| crystal | space group | case | method | remark | result |
|---|---|---|---|---|---|
| gas-phase dissociation P(vinyl)2 → P(vinyl) + C2H3 | - | - | ωB97M-V//ωB97X-D3(BJ) | not checked against measurements | BDE at 0 K 3.18 eV |
| ZB Al₀.₆₇Sc₀.₃₃N containing 25% gallium (cation basis) | - | zero stress, one Al₂₀Sc₁₆Ga₁₂N₄₈ special quasirandom structure (SQS) | r2SCAN+rVV10 | - | effective coordination number around Al 4.0; d_mean(Al), bond length 1.910 angstrom; effective coordination number around Sc 4.0; d_mean(Sc), bond length 2.073 angstrom; effective coordination number around Ga 4.0; d_mean(Ga), bond length 1.963 angstrom |
| reaction Al(CH3)2* + CuI* → Al(CH3)2I* + Cu* on Cu(111) | - | - | optB88-vdW//rev-vdW-DF2 | the same calculation in rev-vdW-DF2 missed its lab check; the saddle is only one stage's, and another may be higher; DFT didn't follow the whole path; the top lies below the separated reactants or products | energy barrier measured from the isolated adsorbed reactants -0.01 eV |
| CH on the (111) surface of rhodium precovered with 4.0 CHC species per nm² | - | slab cell with a surface area of 1.01 nm² | rev-vdW-DF2 | this method missed its lab check on clean surfaces; the surface itself rearranges | formation energy referenced to gas-phase CH₄ and H₂ 0.61 eV; ΔΔE_ads vs. clean surface (positive = weaker binding) 0.01 eV |
| a-InGaZnO₄ (low density, 5.53 g/cc) | - | Ga atom (bonded to 4 O at 1.83 to 1.90 Å), undefected host, quenched structure no. 8 | HSE06 on r2SCAN geometries | such values missed their lab check; a learned potential made the glass | gallium-71 quadrupolar coupling C_Q -24.5 MHz |
| bare Ru(0001) versus amorphous SiO2 with 4.1 OH per nm² | - | initial uptake of tricarbonyl(trimethylenemethane)ruthenium after the inhibitor benzaldehyde (100 Pa; a full layer wherever it stays), precursor at 10 Pa | transition-state theory on rev-vdW-DF2//r2SCAN+rVV10 (no better than guessing on published processes) | this method missed its lab check on sticking probabilities; first steps on ideal surfaces, not a film's selectivity; one patch of a glass that a learned potential made; the reference surface relaxed to a lower form; the slab has a lower form; this approach missed its lab check on selectivity; uptake on Ru(0001) may be too high | log10 of the uptake rate ratio of Ru(0001) to SiO₂ at 150 °C -10.4 |
| amorphous Al₂O₃ film surface with an areal OH density of 7.2/nm² | - | reaction O-H* + MoO2Cl2 → O-MoO2Cl* + HCl at a full inhibitor layer of CF3C2H4SH (bound by CF3C2H4SH + OH* → C3H4SF3* + H2O; 2.7 per nm²), less one molecule per cell,, in-plane cell area 1.11 nm² | optB88-vdW//r2SCAN+rVV10 | not checked against measurements; one patch of a glass that a learned potential made; the slab has a lower form | reaction energy with the products still adsorbed, referenced to the separated reactants -0.80 eV; reaction energy from the separated reactants to the separated products -0.47 eV |
| bare Co(0001) | - | surface Co atom (bonded to 9 Co, and to Al of the adsorbate; level with the adsorbate-free surface's top heavy atom; one of 3 alike) beside reacted AlMe3 (split into CH3Al (on Co) and 2 × CH3 (on Co)), coverage 1.19 per nm² | RPBE ΔSCF on r2SCAN+rVV10 geometries | its lab check passed, but had no case like this; its calibration, in a metal, may not carry over; other products may be lower; about the mean of a spin-split line | Co 2p3/2 core-level binding energy relative to EF (calibrated against one experimental peak) 778.16 eV |
| the reaction Ti(NH2)Br3* → Ti(HBr)(NH)Br2* on N/Ti-terminated TiN(100) | - | - | harmonic transition-state theory on optB88-vdW//rev-vdW-DF2 | the same calculation in rev-vdW-DF2 missed its lab check on barriers | log₁₀ of the forward rate constant kf (s⁻¹) at 200 °C -14.3; log₁₀ of the forward rate constant kf (s⁻¹) at 300 °C -9.2; log₁₀ of the forward rate constant kf (s⁻¹) at 400 °C -5.6; log₁₀ of the backward rate constant kb (s⁻¹) at 300 °C 9.4 |
| gas-phase dissociative electron attachment e⁻ + Zr(OMe)4(NH3) → Zr(OMe)3(NH3)⁻ + OCH3 | - | - | ωB97M-V//ωB97X-D3(BJ) | not checked against measurements; spin-contaminated | 0 K thermochemical limit for the reaction 4.79 eV |
| gaseous GeH3Me⁺ | - | doublet, in loosely held pieces, cation of: methylgermane | ωB97X-D3(BJ) | - | charge on the Ge atom from Hirshfeld population analysis (HPA) 0.64 e; Hirshfeld ρs(Ge) 0.72 |
| added Ga atom in a-Al₂O₃ | - | in charge state +1, mean value across supercells | r2SCAN | a learned potential made the glass | Bader charge of Ga at the migration saddle point 0.68 e; total spin moment at the transition state (TS) of the hop 0 Bohr magnetons; Ga nearest-neighbor distance at the top of the migration barrier 1.83 angstrom; glass strain energy at the top of the migration barrier 4.39 eV |
| amorphous phase of In-Ga-Zn-O with 1:1:4 cation stoichiometry | - | Zn atom (bonded to 4 O; to 5 O without the defect; 2.54 Å from the defect) at interstitial H (charge -1; as H on metal; nearest metals Ga at 1.5 Å, In at 2.3 Å, Zn at 2.5 Å, Zn at 2.5 Å and Zn at 3.1 Å) | HSE06 on r2SCAN geometries | such values missed their lab check; a learned potential made the glass; usually not the lowest form at this charge; includes a lasting rearrangement of the glass | zinc-67 quadrupolar coupling C_Q 36.1 MHz |
| sinoite (disilicon dinitride oxide) | - | Zn replacing Si (ZnSi), charge 0, spin 1, about C1 symmetry, nucleus: N with 2 Si at 1.66 to 1.67 Å and 1 Zn at 1.92 Å, 3.03 Å from the atom with the most spin | r2SCAN on HSE06 geometries | in a test radical the isotropic part was over 25% off the all-electron value | a_iso(¹⁴N) 8.15 MHz; ¹⁴N anisotropic hyperfine constant b (A∥ = a + 2b) 2.09 MHz |
| HfO2 | Pca21 | vacancy of O, on the O site with 4 Hf neighbours at a mean 2.18 Å, net spin 0 μB at charge +2 and 1 μB at charge +1, in a metastable form at charge +1 | HISS + one-dimensional multiphonon theory with HSE06 coupling | from an extrapolated curve; other routes probably dominate; near or past the s-wave limit, so it only shows fast capture; such values missed their lab check badly, and real capture can be far faster | electron capture cross section by direct multiphonon emission at room temperature for the defect in charge state +2 1.9e-15 cm² |
| Mo (110), bare | - | reaction Mo(NtBu)2(NMe2)2 → Mo(NtBu)(NMe2)2* + NtBu* (Mo(NtBu)2(NMe2)2 = bis(tert-butylimido)bis(dimethylamido)molybdenum), in-plane cell area 1.54 nm² | r2SCAN+rVV10 | - | net Bader charge of the reacting N atom at the TS -1.22 e |